gaseous Ir(iPr-amd)(CO)2⁻, doublet, anion of: dicarbonyl(N,N'-diisopropylacetamidinato)iridium / ωB97X-D3(BJ) / angle subtended at Ir by two N atoms: 60 °
amorphous SiO2 surface with an OH density of 4.1 nm⁻², reaction [C8H11O2Si]* + Ru(tmm)(CO)3 → [C8H11O2Si]Ru(tmm)(CO)2* + CO (Ru(tmm)(CO)3 = tricarbonyl(trimethylenemethane)ruthenium) at a full inhibitor layer of trimethoxy(phenyl)silane (bound by SiPh(OMe)3 + H* → SiC8H11O2* + CH4O; 2.1 per nm²), 1.45 nm² periodic slab model / rev-vdW-DF2//r²SCAN+rVV10 (remark: not checked against measurements; an unconfirmed saddle; one patch of a glass that a learned potential made; the slab has a lower form) / transition-state energy relative to the separated reactants: 1.25 eV / barrier height measured from the adsorbed state: 1.83 eV
amorphous In-Ga-Zn oxide (In:Ga:Zn = 5:1:6), O atom (bonded to 1 In and 2 Zn; to 2 In and 2 Zn without the defect; 3.49 Å from the defect) at an O vacancy holding one H (charge -1; as H on metal; the missing O was bonded to 1 In, 1 Ga and 1 Zn; nearest metals In at 1.7 Å, In at 2.0 Å, In at 2.3 Å, Zn at 2.3 Å and Zn at 3.7 Å) / HSE06 on r²SCAN geometries (remark: such values missed their lab check; a learned potential made the glass; the structure isn't a minimum in HSE06; metals trap two of the electrons, and in HSE06 such forms are almost never as stable as charge +1) / oxygen-17 quadrupolar coupling C_Q: 2.91 MHz
hexagonal WC [P-6m2, hexagonal], substitutional cobalt impurity at the tungsten site, chemical potentials bounded by the elemental phases or spontaneous vacancy formation, competing compounds not considered / RPBE on r²SCAN geometries (remark: not checked against measurements) / dissolution energy of Co from bulk Co (W-rich): 2.61 eV / dissolution energy of Co from bulk Co (C-rich): 2.20 eV
zinc-blende BN, substitutional hydrogen impurity at the nitrogen site, q = +1, 1 unpaired spin, defect density 1e20 cm⁻³, without phonon-carrier scattering / HSE06 (partly with r²SCAN force constants) + T-matrix and Boltzmann transport (remark: the same calculation in r2SCAN missed its lab check on dopants that give free carriers; leaves out scattering by the defect's spin or reorientation; from a small supercell, whose images affect the defect strongly) / average defect scattering rate of 3 THz phonons from mass contrast alone: 0.022 ns⁻¹ / average defect scattering rate of 4 THz phonons from mass contrast alone: 0.068 ns⁻¹ / average defect scattering rate of 6 THz phonons from mass contrast alone: 0.33 ns⁻¹ / average defect scattering rate of 8 THz phonons from mass contrast alone: 1.0 ns⁻¹ / average defect scattering rate of 12 THz phonons from mass contrast alone: 4.4 ns⁻¹ / average defect scattering rate of 16 THz phonons from mass contrast alone: 16 ns⁻¹
random zinc-blende ZnSe0.25S0.75 alloy / DFT-r2SCAN / mean Bader charge per Zn atom: 0.94 e / mean Bader charge per S atom: -0.97 e / mean Bader charge per Se atom: -0.84 e
orthorhombic Pca2₁ ZrO2, stress-free, uniform polarization reversal with the polar and spacer layers swapping roles / DFT (LDA) (remark: not checked against measurements) / Ps along c (ΔP/2): 56.4 μC cm⁻²
SiMe3(NEt2) adsorbed on 4H-SiC(0001), with one OH on each top Si atom, associative (non-dissociative) adsorption at 1.02 nm⁻² / r²SCAN+rVV10 in VASP (remark: not checked against measurements; an idealized termination) / binding energy to the surface (negative if bound): -0.64 eV
Ni adatom on Ni/Si-terminated δ-Ni2Si(001), non-reconstructed surface, lowest-γ termination / DFT-r2SCAN (remark: not checked against measurements; this ideal face wouldn't be stable in equilibrium) / effective formation energy E_f,eff at T = 300 °C, referenced to the stoichiometric bulk: -0.16 eV
wurtzite Al0.67Sc0.33N alloyed with Zn and Hf at 8.33% and 8.33% of the cation sites, respectively, σ = 0, monodomain, single SQS configuration, Al24Sc16Hf4Zn4N48 / r²SCAN+rVV10 (remark: this method missed its lab check; functionals disagree widely) / effective d33,f of a film clamped by its substrate, along c: 19.53 pm/V
α-Al2O3 [R-3c], C on Al's site next to a vacancy of Al, charge -1, spin 1/2, about C1 symmetry, nucleus: Al with 6 O at 1.84 to 1.98 Å, 1.87 Å from the atom with the most spin / DFT-HSE06 (remark: the isotropic part lacks core polarization) / ²⁷Al isotropic hyperfine coupling constant: -19.2 MHz / ²⁷Al dipolar hyperfine coupling b (A∥ = a_iso + 2b): 1.38 MHz
loss of one H atom from adsorbed CH3C to the Rh(211) surface, leaving CH2C* and H* / rev-vdW-DF2 (remark: not checked against measurements) / reaction energy with each species adsorbed separately: -0.05 eV